Task: estimate the r²SCAN+U result for monoclinic RbCoOs$_{2}$O$_{8}$ (space group C2/m, #12).
Answer: modulus of the Co atomic spin moment with SO coupling 2.50 μB and modulus of the Os atomic spin moment with SO coupling 0.44 μB

Q: What does hybrid DFT (HSE06) give for rhombohedral TiTa(PO$_{4}$)$_{3}$ (space group R3c, #161)?
A: The calculated band-gap energy is 4.7 eV.

Q: What does r²SCAN+U give for hexagonal Li$_{2}$Cr$_{3}$NbO$_{8}$ (space group P6$_{3}$mc, #186)?
A: The ΔE$_{f}$ is -2.6 eV atom⁻¹.

Task: estimate the DFT (r2SCAN) result for orthorhombic MgIr$_{4}$B$_{3}$ (space group Pmmm, #47).
Answer: cell volume per atom 12 Å^3/atom

Task: estimate the r²SCAN+rVV10 result for monoclinic Cs$_{2}$Hg$_{2}$I$_{4}$Br$_{2}$·H$_{2}$O (space group Pc, #7).
Answer: H 1s orbital occupancy per atom 0.4, mean energy of the filled hydrogen 1s states measured from the valence band edge -7.33 eV, I 5p orbital occupancy per atom 5.5, mean energy of the filled iodine 5p states measured from the valence band edge -1.07 eV, Br 4p orbital occupancy per atom 5.7 and mean energy of the filled bromine 4p states measured from the valence band edge -1.38 eV

Q: What does r²SCAN+rVV10 give for Ga2SnBi2 (space group P4/mbm)?
A: The ρλ figure of merit along the worst transport axis is 13.1 ×10⁻¹⁶ Ω m².

Task: estimate the r²SCAN+U+rVV10 result for rhombohedral CsCa$_{3}$Cu$_{4}$Cl$_{12}$ (space group R32, #155).
Answer: DOS(E$_{F}$) 0.66 per eV per atom

Task: estimate the r²SCAN+rVV10 result for C6H4ClIO (space group P21/c).
Answer: m$_{h}$* (∥ b) 2.0 m₀, c-axis hole mass m$_{h}$,c 2.0 m₀ and hole effective mass along a* 20 m₀

Q: What does DFT (r2SCAN) give for trigonal La$_{2}$Au$_{7}$Al$_{12}$ (space group P-3, #147)?
A: The ΔE$_{f}$ is -0.6 eV atom⁻¹.

Q: What does r²SCAN+rVV10 give for trigonal Ba$_{2}$LaS$_{3}$ (space group P-3m1, #164)?
A: The real permittivity ε′ at 633 nm is 1.8 and the dielectric loss factor ε″ at 633 nm wavelength is 2.0.

Q: What does r²SCAN+rVV10 give for K2Sm2NpSe6 (space group C2/m)?
A: The DOS effective mass m$_{d}$* of the conduction band is 6.3 m₀, the conduction band effective density of states N$_{c}$ at 300 K is 3.9e+20 cm^-3, the energy distance to the next-lowest conduction band with the same spin orientation is 0.00 eV, the effective hole mass is 6.3 m₀, the hole density-of-states effective mass is 8.4 m₀ and the effective DOS N$_{v}$ (T = 300 K) is 6.1e+20 cm^-3.

Q: What does DFT (r2SCAN) give for orthorhombic Pd$_{3}$As$_{2}$ (space group Ibam, #72)?
A: The minimum Pd–As interatomic distance is 2.46 Å.